{"formula": "LiYCu2P2", "sg": "P-3m1", "case": "r2SCAN structure", "xc": "LAK + Boltzmann transport with a constant relaxation time", "remark": "the same calculation in r2SCAN missed its lab check on Hall coefficients for a constant mean free path", "initial slope dρ_H/dB of the ordinary Hall resistivity for B ∥ a at 295 K (negative if electron-like) [×10⁻¹⁰ m³/C]": -39.2, "normal Hall coefficient at 295 K in a weak magnetic field parallel to c (negative for n-type conduction) [×10⁻¹⁰ m³/C]": 35.0, "295 K ordinary Hall coeff. (low field, avg. over directions, − for electrons, + for holes) [×10⁻¹⁰ m³/C]": -14.5}
{"formula": "bixbyite In2O3", "sg": "Ia-3", "case": "S on O's site", "xc": "DD-RSH-CAM", "remark": "a further charge may be stable", "maximum stable charge state [e]": 6, "lower end of the stable charge-state range [e]": 0.00}
{"formula": "a-In–Ga–Zn–O with cation ratio In:Ga:Zn = 2:2:1", "case": "In atom (bonded to 5 O at 2.07 to 2.28 Å), pristine, quenched model 2", "xc": "LAK on r²SCAN geometries", "remark": "such values missed their lab check, which had only other elements; a learned potential made the glass; the sign means little, as η is near 1", "¹¹⁵In nuclear quadrupole coupling constant (C_Q) [MHz]": -236}
{"formula": "(2×2)-O/Ru(0001) (0.25 ML, hcp hollow)", "case": "surface Ru atom (bonded to 9 Ru, and to N of the adsorbate; 1.2 Å below the adsorbate-free surface's top heavy atom) beside intact adsorbed BuNH2, 0.99 nm⁻² coverage", "xc": "r²SCAN+rVV10", "shortest Ru–Ru bond length [angstrom]": 2.60, "longest Ru–Ru bond length [angstrom]": 2.72, "r(Ru_surf–N_ads) [angstrom]": 2.22}
{"formula": "outward diffusion of F at the Si-terminated C54-TiSi2(111) surface", "case": "axes a < b < c, the most weakly bound atom of an adsorbed layer of 10.3 F atoms/nm² (7 per cell), with the others left on the surface, from its most stable site 2.15 to 4.3 Å deep to that up to 2.15 Å deep", "xc": "r²SCAN+rVV10 + harmonic transition-state theory on rescaled rev-vdW-DF2 geometries and vibrations", "remark": "not checked against measurements; the clean surface is partly reconstructed; the layer reconstructs the surface, and other reconstructions may be lower; metastable, as a structure with a displaced host atom lies lower; the saddle leads to a state with a displaced host atom", "log₁₀(k/s⁻¹) at 200 °C": 10.3, "log₁₀(k/s⁻¹) at 300 °C": 10.7, "log₁₀(k/s⁻¹) at 400 °C": 11.1}
{"formula": "amorphous oxide of In and Ga in the atomic ratio 1:1", "case": "O atom (bonded to 3 Ga; 2.88 Å from the defect) at interstitial H (charge -1; as H on metal; nearest metals In at 1.8 Å, Ga at 2.1 Å, In at 2.3 Å, Ga at 3.3 Å and In at 3.4 Å)", "xc": "r²SCAN", "remark": "not checked against measurements; a learned potential made the glass; usually not the lowest form at this charge; without the cell's charged background, about 0.2 eV higher per unit of positive charge; with the core hole its sign may differ", "O 1s binding energy shift in the initial-state approximation, relative to the O mean in the pristine film [eV]": -0.16, "ΔEB(O 1s, initial state) with respect to the same site in the defect-free cell [eV]": -0.20}
{"formula": "elementary step SiBr3Cl* → SiBr3* + Cl* on the Si-terminated (210) surface of TiSi (cell with b < c < a)", "xc": "r²SCAN+rVV10//rev-vdW-DF2", "remark": "not checked against measurements", "ΔE_rxn (species adsorbed separately) [eV]": -1.78}
{"formula": "one F atom replacing one O atom in amorphous In-Zn oxide (In:Zn atomic ratio 1:1)", "xc": "HSE06", "remark": "a learned potential made the glass; not checked against measurements; the sites that gave a value needn't be typical", "standard deviation over sites of the reaction energy for filling the O vacancy from ½F2 (charge 0 when empty, +1 when filled, Fermi level at the CBM) [eV]": 0.39}
{"formula": "a-TiO2 slab with 4.1 surface OH per nm²", "case": "reaction O-[C3H9Si]* + MoCl5 → O-MoCl4* + [C3H9Si]Cl at a full inhibitor layer of (dimethylamino)trimethylsilane (bound by SiMe3(NMe2) + H* → SiC3H9* + C2H7N; 3.4 per nm²), surface cell area 1.46 nm²", "xc": "optB88-vdW//r²SCAN+rVV10", "remark": "not checked against measurements; a surface atom is drawn up, over an unknown barrier; one patch of a glass that a learned potential made; other bonds change too", "reaction energy to the adsorbed products, relative to the separated reactants [eV]": -0.43, "ΔE_rxn (separated reactants → separated products) [eV]": -0.38}
{"formula": "a-InGaZnO4", "case": "Zn atom (bonded to 4 O; 3.91 Å from the defect) at an O vacancy holding two H (charge 0; as two H on metals; the missing O was bonded to 1 Ga and 3 Zn; nearest metals Zn at 1.7 Å, Zn at 1.9 Å, Zn at 2.5 Å, Ga at 3.1 Å and In at 3.4 Å)", "xc": "r²SCAN", "remark": "not checked against measurements; a learned potential made the glass; with the core hole its sign may differ", "Zn 1s binding energy shift in the initial-state approximation, relative to the Zn mean in the pristine film [eV]": -0.49, "ΔEB(Zn 1s, initial state) with respect to the same site in the defect-free cell [eV]": -0.18}
{"formula": "hydroxylated monoclinic HfO2(-111), with 2.3 terminal OH and 2.3 bridging OH per nm²", "case": "reaction O-H* + AlCl3 → O-AlCl2* + HCl (first ligand exchange), cell area 1.31 nm²", "xc": "r²SCAN+rVV10", "remark": "this method missed its lab check on barriers; other bonds change too; the saddle covers only part of the step; the saddle may be that of another motion", "activation barrier (from the start of the path) [eV]": 0.00, "transition-state energy relative to the separated reactants [eV]": -2.13, "overall activation energy (maximum energy increase from any state to any later state, including desorption) [eV]": 1.40}
{"formula": "P21/c ZrO2 co-doped with 3.12% La and 3.12% Ga on the cation sublattice, charge-compensated by vacancies on 1.56% of O sites", "case": "0 GPa, Zr30LaGaO63 quasirandom supercell, single configuration", "xc": "r²SCAN", "remark": "not checked against measurements", "orientationally averaged ε∞": 4.81}